DFT results

amorphous Ga2O3, O atom (bonded to 3 Ga; 3.16 Å from the defect) at an O vacancy (charge 0; the missing O was bonded to 2 Ga; nearest metals Ga at 1.3 Å, Ga at 1.6 Å, Ga at 3.0 Å, Ga at 3.5 Å and Ga at 3.7 Å) by LAK on r2SCAN geometries (remark: such values missed their lab check; a learned potential made the glass; includes a lasting rearrangement of the glass) → ¹⁷O quadrupolar coupling constant C_Q 4.83 MHz
NH2/NH3-terminated AlN(0001) (3:1, one ligand on every top Al) after HF adsorption at 1.0 nm⁻², removal of one surface atom as NH3(g), 1.00 nm^2 surface supercell by HSE06//r2SCAN+rVV10 (remark: not checked against measurements; an upper bound; the polar slab has an unscreened field) → E_rem, lowest value among the sites found, any ligands sourced from the surface 0.18 eV
GaN(0001) with H background coverage around the reaction site, reaction GaH(g) + NH2* → NH(GaH2)* (insertion in a surface bond) at a surface Ga atom, 75% H coverage of the top-layer atoms, H bonded to a neighbouring Ga, lateral cell area 1.05 nm² by r2SCAN+rVV10 (remark: the surface rearranged as it relaxed) → length of the newly formed Ga-N bond in the product 1.81 Å, length of the newly formed Ga-H bond in the product 1.80 Å
reaction Ta((CH3)3CN)(N(CH3)2)3* → Ta((CH3)3CN)(N(CH3)2)2* + N(CH3)2* on N-terminated ε-TaN(10-11) by harmonic transition-state theory on r2SCAN+rVV10//rev-vdW-DF2 (remark: the same calculation in rev-vdW-DF2 missed its lab check on barriers) → log10 kf(200 °C) in s⁻¹ 12.7, log10 kf(300 °C) in s⁻¹ 12.8, log10 kf(400 °C) in s⁻¹ 12.9, base-10 logarithm of the per-site reverse rate constant in s⁻¹ at 300 °C and unit coverages -7.4, base-10 logarithm of the reactive sticking coefficient at 300 °C 0.0
zinc-blende InP [F-43m], Ag on In's site, charge -2, no free-carrier scattering, 1e20 defects/cm³ by PBEsol (partly with r2SCAN force constants) + T-matrix and Boltzmann transport (remark: the same calculation in r2SCAN missed its lab check on dopants that give free carriers; the defect's scattering is probably a little low; the change in the bonds probably reaches beyond the atoms calculated) → loss of lattice thermal conductivity (LTC) at room temperature 46 %, defect contribution to the thermal resistivity at room temperature 17 m K/kW
tetragonal P42/nmc phase of Hf0.5Zr0.5O2 with La (6.25% of cation sites) and Ga (6.25% of cation sites), charge-balanced by vacancies on 3.12% of the O sublattice, cell and ions relaxed to zero stress, single Hf14Zr14La2Ga2O62 SQS cell by DFT-PBEsol (remark: the same calculation in r2SCAN+rVV10 missed its lab check) → ΔE relative to the polar Pca2_1 phase -23.5 meV per formula unit
the gas-phase dissociative ionization e⁻ + SnCl3I → SnCl2I + Cl⁺ + 2 e⁻ by B2GP-PLYP-D3(BJ)//ωB97X-D3(BJ) (remark: not checked against measurements) → thermodynamic threshold (T = 0 K) 16.31 eV
α-quartz silica [P3221], H_i-Ga_Si, -1 charge state, S = 1/2, symmetry close to C1 by DD-PBE0 on HSE06 geometries (remark: this charge is never the stable one) → integrated spin density summed over all Ga sites 0.57 electrons, integrated spin density summed over all H sites 0.00 electrons, integrated spin density summed over all O sites 0.41 electrons, integrated spin density summed over all Si sites 0.01 electrons
elementary step CH3C(CH2)O* + * → CH3C(CH)O* + H* on Ru(0001) by rev-vdW-DF2 → C-H bond length in the transition state (breaking bond) 1.59 Å, abs(ν_imag) at the TS, rigid slab 827 1/cm, total net Bader charge of the adsorbed species in the TS geometry -0.60 e, zero-point energy correction to the forward activation energy -0.13 eV
amorphous InGaZnO4 generated with a cooling rate of 3 K/ps, interstitial H (charge 0; as H on metal; nearest metals Zn at 1.8 Å, Zn at 1.9 Å, Ga at 2.5 Å, Zn at 2.8 Å and Ga at 3.2 Å) by LAK on r2SCAN geometries (remark: not checked against measurements; a learned potential made the glass; the structure isn't a minimum in HSE06; this form is never the stable one in HSE06) → overall ESR hyperfine broadening from In, Ga and H nuclei (standard deviation σ) 15.5 mT, residual In, Ga and H hyperfine-induced ESR width without the dominant nucleus (SD of the full spectrum about its centre) 7.3 mT, spin PR (fraction of the ~170-atom supercell) 0.041
elementary step SiI4* → SiI3* + I* on the Ni-terminated (100) surface of δ-Ni2Si (axes b < a < c) by RPBE//rev-vdW-DF2 (remark: the saddle has no imaginary mode on a rigid slab; the barrier may be too low, as DFT didn't follow the whole path; it probably has a faster way to split; the saddle is mainly another motion than the bond's breaking) → ETS − EIS, with the adsorbed reactant as initial state 0.02 eV, apparent activation barrier, referenced to the gas-phase reactant -0.61 eV
the gas-phase reaction SeCl(SH) → SeCl + SH by a collision-limit estimate on CCSD(T)//PBE0-D3(BJ) (remark: not checked against measurements) → log10 of an upper bound on the high-pressure rate constant in s⁻¹ at 200 °C -8.8, log10 of an upper bound on the high-pressure rate constant in s⁻¹ at 300 °C -4.4, log10 of an upper bound on the high-pressure rate constant in s⁻¹ at 400 °C -1.3
polar dissociation of an isolated WO2Cl molecule to WOCl⁺ and O⁻ by electron impact by B2GP-PLYP-D3(BJ)//ωB97X-D3(BJ) (remark: not checked against measurements) → thermodynamic threshold (T = 0 K) 14.33 eV
pristine Cu(111), reaction [C2F3O2]* + Ru(tmm)(CO)3 → [C2F3O2]Ru(tmm)(CO)2* + CO (Ru(tmm)(CO)3 = tricarbonyl(trimethylenemethane)ruthenium) at a full inhibitor layer of CF3COOH (bound by CF3COOH → C2O2F3* + ½ H2; 6.1 per nm²), 1.48 nm² supercell, gas pressure 10 Pa by transition-state theory on optB88-vdW//r2SCAN+rVV10 (remark: not checked against measurements; with estimated vibrations) → kB T² d ln k_des/dT for the gaseous product at 250 °C 0.23 eV, log10 of the desorption rate constant of the gaseous product in s⁻¹ at 250 °C 11.8
C [P63/mmc], graphitic structure, in shear on (0001) along [2-1-10], other stresses relaxed by r2SCAN+rVV10 → effective elastic constant of the slowest sound wave at shear strain γ = 10.1% -2.8 GPa
bare Ir(111), surface Ir atom (bonded to 9 Ir, and to Hf of the adsorbate; level with the adsorbate-free surface's top heavy atom; one of 2 alike) beside the adsorbed product of the step HfCl4 → HfCl3* + Cl*, coverage 0.98 per nm² by RPBE ΔSCF on r2SCAN+rVV10 geometries (remark: its lab check passed, but had no case like this; the product may have lower forms) → binding energy of the Ir 4f7/2 photoemission line (zero at the Fermi level, calibrated using one measured line) 60.27 eV, ΔEB(Ir 4f7/2) relative to the substrate line -0.54 eV
bare W(110), HfCl4 adsorbed on a full inhibitor layer of 1,3-dimethylimidazol-2-ylidene (bound by IMe → C5H7N2* + ½ H2; 3.4 per nm²), 1.48 nm² cell by transition-state theory on optB88-vdW//r2SCAN+rVV10 (remark: not checked against measurements; with estimated vibrations) → Arrhenius E_des for intact molecular desorption at 250 °C 0.61 eV, 150 °C rate constant for desorption as the intact molecule, as log10(k/s⁻¹) 10.5, 250 °C rate constant for desorption as the intact molecule, as log10(k/s⁻¹) 11.9, 350 °C rate constant for desorption as the intact molecule, as log10(k/s⁻¹) 12.9
4H-silicon carbide, Zn_i by r2SCAN with HSE06 band edges (remark: a lower state may be missing; the host's gap may be too narrow) → trap level Et − Ev (0/+2) 2.60 eV, trap depth Ec − Et (0/+2) 0.54 eV
H-terminated Si(111) with one H per top-layer Si atom, etch step (*Si)SiH2Cl + H2O(g) → *SiH + SiH2Cl(OH)(g) (H2O breaking the last Si-Si back bond), 1.15 nm^2 surface supercell by HSE06-D3(BJ)//r2SCAN+rVV10 (remark: not checked against measurements) → pre-reaction adsorption energy, negative for a bound state -0.19 eV, overall reaction energy, separated reactants to separated products -0.40 eV, energy of the adsorbed product state with respect to the separated reactants -0.69 eV, reaction energy of the product desorption step 0.29 eV
amorphous phase of In-Ga-Zn-O with 1:4:1 cation stoichiometry, O atom (bonded to 1 In and 2 Ga; 3.42 Å from the defect) at an O vacancy (charge +2; the missing O was bonded to 1 In and 2 Ga; nearest metals Ga at 2.4 Å, In at 2.5 Å, Ga at 2.9 Å, Ga at 2.9 Å and Ga at 3.3 Å) by DFT-r2SCAN (remark: such values missed their lab check; a learned potential made the glass) → ¹⁷O quadrupolar coupling constant C_Q 5.60 MHz, quadrupole asymmetry parameter η 0.28
amorphous Ga-Zn oxide (Ga:Zn = 1:2), Zn atom (neighbours O at 1.93, 1.94, 2.00 and 2.29 Å; nearest metal Zn at 2.91 Å; 1.99 Å from the defect) at an O vacancy (charge +1; the missing O was bonded to 1 Ga and 3 Zn; nearest metals Ga at 1.6 Å, Zn at 2.0 Å, Zn at 2.2 Å, Zn at 2.3 Å and Zn at 3.2 Å) by HSE06 on r2SCAN geometries (remark: a learned potential made the glass; this form is never the stable one in HSE06) → s-projected atomic spin population (PAW sphere) 0.007 electrons, p component of the local spin magnetization in the PAW sphere 0.012 electrons, d-orbital spin population in the atom's PAW sphere 0.009 electrons
α-alumina, V_O-Cl_O, 0 charge state, S = 1/2, symmetry close to C1 by PBEsol on HSE06 geometries → integrated spin density summed over all Al sites 0.68 electrons, integrated spin density summed over all Cl sites 0.02 electrons, integrated spin density summed over all O sites 0.29 electrons
N/β-Si3N4(0001) (6.0 NH2 nm⁻², 6.0 NH nm⁻²), coverage of 0.67 nm⁻² by r2SCAN+rVV10 (remark: not checked against measurements; at best metastable, as a reacted form is lower in r2SCAN+rVV10; a bond of the surface opens) → Ead (negative values indicate attraction to the surface) -1.35 eV, adsorption energy relative to ½ N2 3.45 eV
the reaction AlH3F* + TiF3* → TiHF3* + AlH2F* on Al-terminated γ-TiAl(110) by rev-vdW-DF2 (remark: the barrier may be far too high, as the path may not begin at the reactant's lowest pose; the path may not begin at the reactant's pose) → Al-H bond length in the transition state (breaking bond) 2.12 Å, H-Ti bond length in the transition state (forming bond) 2.77 Å, abs(ν_imag) at the TS, rigid slab 452 1/cm, total net Bader charge of the adsorbed species in the TS geometry -3.22 e, zero-point energy correction to the forward activation energy -0.06 eV